One HCl molecule in SiO2 with an amorphous structure (TS geometry at one supercell's bottleneck, ringed by 7 Si and 7 O atoms and centred 2.1 Å from the nearest atom of the empty host, with a closest H–O contact of 2.06 Å) was studied in r²SCAN+rVV10 (remark: a learned potential made the glass), where its harmonic vibrational frequency of the guest's highest mode with the glass atoms frozen equals 2800 cm⁻¹, its 2nd highest harmonic frequency of the guest (host atoms fixed) equals 430 cm⁻¹, its ω_harm of the guest (3rd highest mode, fixed host) equals 340 cm⁻¹, its 4th highest harmonic frequency of the guest (host atoms fixed) equals 240 cm⁻¹ and its 5th highest harmonic frequency of the guest (host atoms fixed) equals 180 cm⁻¹. One H2O molecule in porous organosilicate glass (SiCOH) with two methyl groups to three Si (modelled as Si27C18O45H54) (at one cell's lowest site, centred 2.43 Å from the nearest atom of the undisturbed glass, closest contact H to O 1.93 Å, at rest) was studied in r²SCAN+rVV10 (remark: the glass is a bond-switching model), where its 7th highest harmonic frequency of the guest (host atoms fixed) equals 160 cm⁻¹, its 8th highest harmonic frequency of the guest (host atoms fixed) equals 140 cm⁻¹ and its 9th highest harmonic frequency of the guest (host atoms fixed) equals 60 cm⁻¹.